Calculated properties

DFT (r2SCAN) run on MgGaRhO4 in P4122, no. 91, temperature: 600 K finished: lattice thermal conductivity κ_L of an individual 100 nm crystallite along the a axis = 6.8 W/mK, κ_L ∥ b (within one 100 nm grain) = 6.8 W/mK, lattice thermal conductivity κ_L of an individual 100 nm crystallite along the c axis = 7.1 W/mK